Calculated properties

Compound	Space group	Method	Remark	Mean distance from the Cd site to its first shell of neighbours [Å]
Cd2 Ge1 O6 Sn1	R3, rhombohedral	DFT-PBE	doubtful: the result may have an error that comes from the set-up or the analysis	2.315